Simulation summary

With optB86b-vdW, we obtain for a sheet of MnFeP2S6 a work function Φ of 5.22 eV.
With DFT (PBEsol), we obtain for a sheet of GeSSe (remark: doubtful) a work function Φ of 5.90 eV.
Calculations on a sheet of ZrTiSb2Br2 with DFT-LDA yield a work function Φ of 4.92 eV.
With DFT (PBEsol), we obtain for a sheet of ZrSnSe4 (cell parameters taken from ZrSnS4) a work function Φ of 5.53 eV.
Calculations on a sheet of VMo3SeTe7 with PBE+D3(BJ) (remark: doubtful) yield a work function Φ of 4.44 eV.
Calculations on a sheet of SnSeTe with DFT (PBEsol) (remark: doubtful) yield a work function Φ of 5.32 eV.
Calculations on a sheet of ordered W0.5Mo0.5S2 with DFT (PBEsol) yield a work function Φ of 5.67 eV.
With HSE06 hybrid DFT, we obtain for a sheet of WHfS4 (cell parameters taken from WMoS4) (remark: doubtful: this k-mesh is coarse for a metal) a work function Φ of 6.21 eV.
With r2SCAN+rVV10, we obtain for a sheet of NbW2S6 a work function Φ of 5.94 eV.
Calculations on a sheet of MnGa2S4 (+2.25% biaxial strain in its plane) with PBE+rVV10L (remark: doubtful) yield a work function Φ of 5.73 eV.
With DFT (PBE), we obtain for a sheet of NbS2 (niobium disulfide) a work function Φ of 5.32 eV.
Calculations on a sheet of HgGeTe2 (-1.2% biaxial strain in its plane) with DFT-LDA (remark: doubtful) yield a work function Φ of 5.24 eV.
With DFT (PBE), we obtain for a sheet of TeMoO6 (+3% biaxial strain in its plane) (remark: doubtful) a work function Φ of 8.49 eV.
With DFT (PBEsol), we obtain for a sheet of Ga2Te2S (cell parameters taken from In2Te2S) a work function Φ of 5.46 eV.
With DFT (PBE), we obtain for a sheet of VSnSe4 (-2% uniaxial strain along the shortest lattice vector) a work function Φ of 5.30 eV.
Calculations on a sheet of SnSe2 (tin diselenide) (cell parameters taken from WSe2) with DFT (PBEsol) yield a work function Φ of 4.48 eV.